r2SCAN+rVV10 predicts that a surface O atom (bonded to Ge, and to Al of the adsorbate; level with the adsorbate-free surface's top heavy atom) beside the adsorbed product of the step O-H* + AlMe2(OiPr) → O-AlMe(OiPr)* + CH4 on Ge(100)-(2×1), with one OH and one H on each dimer, and every OH on the same side of the row (coverage 0.78 per nm²) (remark: the product may have lower forms) has a bond length O-Ge of 1.75 Å and a bond length O-Al (to the adsorbate) of 1.75 Å.